Calculated properties

compound	symmetry	case	functional	remark	result
fergusonite lutetium tantalate(010) surface	C2/c, #15	-	r²SCAN	-	energy of adsorption of H2O at a metal or metalloid ion site -1.01 eV; energy of adsorption of NH3 at a metal or metalloid ion site -0.97 eV; ΔΔE_ads(H2O − NH3) at a metal/metalloid ion site -0.04 eV
cubic Fe-Ir compound Fe15Ir	Pm-3m, #221	oxygen interstitial	r²SCAN	-	relaxation volume of one O interstitial 11.5 Å3; difference in total cell magnetic moment (with minus without one interstitial O atom) 1.08 Bohr magnetons
monoclinic scandium rhodium oxide ScRhO3(101) surface	P2_1/c, #14	-	r²SCAN	may be polar	surface energy γ 2.07 J m-2
FeSi-type RhSn(100) surface	-	-	r²SCAN	-	WF 4.44 eV
orthorhombic Nd-Ni-Sn compound NdNiSn	Pnma, #62	neutral nickel vacancy	r²SCAN	4f moments left out	total magnetic moment change ΔM upon vacancy formation 0.00 Bohr magnetons
tetragonal barium yttrium zinc oxide Ba5Y8Zn4O21(110) surface	I4/m, #87	-	r²SCAN+rVV10	-	surface energy γ 1.26 J m-2
tetragonal zirconium aluminum germanide ZrAl2Ge	I4/mmm, #139	-	r²SCAN	-	G 72 GPa; Young's modulus 178 GPa
orthorhombic potassium lithium oxide KLiO	Cmce, #64	-	PBE0	-	formation energy from the elements -1.44 eV per atom